Computed values

formula & case & functional & remark & result \\
\hline
decomposition of adsorbed BN(C(CH3)(NCH3))(CH3) to adsorbed Me-amd and an adsorbed boron atom on Ru(10-11) & Me-amd: N,N'-dimethylacetamidinate & rev-vdW-DF2 & this method missed its lab check & E_TS − E_IS, with the adsorbed reactant as initial state 1.02 eV \\
the reaction cyclo[CH2CH2CH2CH2CH2CH2]* → cyclo[CH2CH2CH2CH2CH2CH]* + H* on Mo(111) & - & r²SCAN+rVV10//rev-vdW-DF2 & the same calculation in rev-vdW-DF2 missed its lab check & E_TS − E_IS, with the adsorbed reactant as initial state 0.59 eV; E_a,app (from the gas-phase reactant) -0.16 eV \\